First-principles data

In$_{2}$O$_{3}$ (amorphous), In atom (bonded to 6 O at 2.05 to 2.32 Å), undefected host, quenched structure no. 5; r²SCAN (remark: such values missed their lab check, which had only other elements; a learned potential made the glass); ¹¹⁵In nuclear quadrupole coupling constant (C_Q): -149 MHz; EFG tensor asymmetry: 0.55
ferroelectric LiNbO3 (R3c), interstitial H; DD-RSH-CAM (remark: a lower state may be missing; the carriers may be the host's own; a charge may not be stable; not checked against measurements); (0/-) charge transition level below the CBM: 0.44 eV
HfO2 (Pca21), C on O's site next to interstitial H, charge +3, at a 3-fold site of O, C1 symmetry, local vibrational mode: the 5th highest of 5, mainly a stretch of O-C; r²SCAN (remark: its lab check passed, but had no case like this); harmonic wavenumber: 883 cm^-1; wavenumber ν̃ in the harmonic approximation for ²H on the defect's H site: 867 cm^-1; vibrational frequency in the harmonic approximation with the defect's C labelled as ¹³C rather than ¹²C: 862 cm^-1; harmonic vibrational frequency with ¹⁸O substituted for ¹⁶O at an O site 1.46 Å from the defect C atom: 870 cm^-1
HfC (Fm-3m), in tension along [110], other stresses relaxed; GGA-PBEsol; true tensile stress at 15% strain: 47.3 GPa
the reaction cyclo[CCHCH2CHCHCHCHCH]* → cyclo[CCCH2CHCHCHCHCH]* + H* on Rh(100); RPBE//rev-vdW-DF2 (remark: not checked against measurements); reaction energy E$_{rxn}$, non-interacting separate adsorbates: -0.04 eV
amorphous In-Ga-Zn oxide (In:Ga:Zn = 1:3:2), O atom (bonded to 2 Ga and 1 Zn; 2.77 Å from the defect) at an O vacancy holding one H (charge -1; as H on metal; the missing O was bonded to 2 Ga and 1 Zn; nearest metals Ga at 1.5 Å, Ga at 1.6 Å, Zn at 2.0 Å, Ga at 3.5 Å and Zn at 3.5 Å); r²SCAN (remark: such values missed their lab check; a learned potential made the glass; metals trap two of the electrons, and in HSE06 such forms are almost never as stable as charge +1); electric quadrupole coupling constant C_Q of the O-17 nucleus: 4.36 MHz; EFG tensor asymmetry: 0.46
rhombohedral perovskite lanthanum aluminate, Sb interstitial, in the energetically most favorable arrangement on its migration route; GGA-PBEsol (remark: rough, as the host's stress is far from linear; a rival form or path lies close; not checked against measurements); lowest principal value of the elastic dipole tensor for q = +3, E$_{F}$ = E$_{VBM}$ (positive = expansive): 32.3 eV; intermediate principal value of the force dipole tensor (elastic dipole, positive for dilation of the crystal) in the +3 charge state, E$_{F}$ at the valence band top: 34.2 eV; P$_{1}$ in the +3 charge state for E$_{F}$ = E$_{v}$ (elastic dipole principal values ordered P$_{1}$ ≥ P$_{2}$ ≥ P$_{3}$, positive for dilatation of the crystal): 55.3 eV
A-type lanthanum oxide, Co at the La position, spin magnetic moments of 3 and 2 μB in charge states -1 and -2, respectively, metastable in charge state -2; r²SCAN (remark: it has rearranged away from the named sites; the carrier changes its orbital on the way; a real capture probably passes through an excited state; one vibration describes it poorly; from an extrapolated curve; such barriers missed their lab check, and real ones can be far lower); classical barrier to electron trapping by the defect in charge state -1, from configuration-coordinate curves: 0.05 eV; ΔE$_{b}$ for e⁻ capture (Marcus), initial charge state -1: 0.03 eV
the reaction Ir(MeCp)(cod)* → Ir(cyclo[CCH2CH2CHCHCH2CH2CH])(MeCp)* + H* on Ir(211) precovered with 7.7 NH per nm², 1.82 nm² cell, cod: 1,5-cyclooctadiene; optB88-vdW//rev-vdW-DF2 (remark: the same calculation in rev-vdW-DF2 missed its lab check on clean surfaces' barriers; DFT didn't follow the whole path); reaction barrier measured from the adsorbed reactant: 1.36 eV
rutile GeO2 (P42/mnm), Ti migration by the interstitial mechanism, path: the lowest for long-range travel along one line, charge +2; HSE (remark: not checked against measurements); lowest eigenvalue of the saddle-point elastic dipole tensor relative to the orientation-averaged ground state (positive for lattice expansion): -23.1 eV; second-largest eigenvalue of the migration dipole tensor P$_{sad}$ − ⟨P$_{gs}$⟩, ground state averaged over its orientations, positive sign for dilation: -15.1 eV; highest principal value of the activation elastic dipole tensor (saddle point minus orientation-averaged ground state, positive for expansion): 4.9 eV
monoclinic zirconia (P2$_{1}$/c), Ti at the Zr position paired with Hf at the Zr position, charge -2, spin 1, about C1 symmetry, nucleus: Zr with 7 O at 1.98 to 2.32 Å, 3.93 Å from the atom with the most spin; HSE (remark: hardly checked against measurements for such a metal; the isotropic part is numerically unsure by about 3 MHz; the isotropic part lacks core polarization); isotropic component of the ⁹¹Zr hyperfine tensor: 1.19 MHz
niobium disilicide (P6$_{2}$22), Si vacancy (Va$_{\mathrm{Si}}$) diffusion, self-diffusion; PBEsol on r2SCAN geometries (remark: not checked against measurements; activation energies built on it missed their lab check); barrier to migration parallel to the (001) plane: 0.68 eV; E$_{m}$ (3D), upper bound: 0.83 eV